Computed values

optB88-vdW//r²SCAN+rVV10 gives the reaction [C4H9S]* + RuCpEt(CO)2 → [C4H9S]Ru(C5H5)Et(CO)* + CO (RuCpEt(CO)2 = dicarbonyl(cyclopentadienyl)(ethyl)ruthenium) at a full inhibitor layer of butanethiol (bound by BuSH → C4H9S* + ½ H2; 5.6 per nm²) on pristine TiN(100) (cell footprint 1.78 nm²) (remark: not checked against measurements; from a constrained structure, not a true saddle; its electronic state is in doubt; the reference layer relaxed to a lower form) a reaction barrier from the adsorbed state of 5.45 eV.
r²SCAN+rVV10 predicts that the reaction Mo(cht)(CO)2* + H2 → MoH(CO)2(cht·H)* on amorphous HfO<sub>2</sub> with 6.7 OH/nm² after Mo(cht)(CO)<sub>3</sub> → Mo(cht)(CO)<sub>2</sub>* + CO (cell footprint 1.19 nm²) (remark: not checked against measurements; a barrierless path may exist; a lower path may exist; one patch of a glass that a learned potential made; the precursor's own reaction is doubtful; the reference surface relaxed to a lower form; the saddle may be that of another motion; the surface rearranged as it relaxed) has a reaction barrier from the adsorbed state of 1.71 eV and a TS energy relative to separated reactants of 1.60 eV.
optB88-vdW//r²SCAN+rVV10 gives the reaction O-H* + Ni(dmap)2 → O-Ni(dmap)* + Hdmap (Ni(dmap)2 = bis(1-dimethylamino-2-propoxo)nickel) at a full inhibitor layer of (dimethylamino)trimethylsilane (bound by SiMe3(NMe2) + H* → SiC3H9* + C2H7N; 2.8 per nm²) on amorphous SiO2 with 4.1 OH per nm² (1.45 nm² cell) (remark: not checked against measurements; crowded by its periodic images; from a constrained structure, not a true saddle; its electronic state is in doubt; one patch of a glass that a learned potential made; the slab has a lower form) a reaction barrier from the adsorbed state of 3.35 eV.
r²SCAN+rVV10 gives the reaction Si-H* + MoCl5 → Si-MoCl4* + HCl on Si(100)(2×1) saturated with one OH/H pair per dimer (all OH on one side of the row) (cell footprint 1.18 nm²) (remark: this method missed its lab check on barriers; a lower path may exist; a lower, reacted state exists; includes a surface proton's move) a reaction barrier from the adsorbed state of 1.41 eV.